First-principles data

compound  symmetry  functional  remark  ΔE_mix vs. Fd-3m InGa2 and Fd-3m CdGa2 [meV per atom]
CdInGa4  I-4m2  DFT-PBEsol  doubtful: the cell and its end members may not have kept one structure  1.892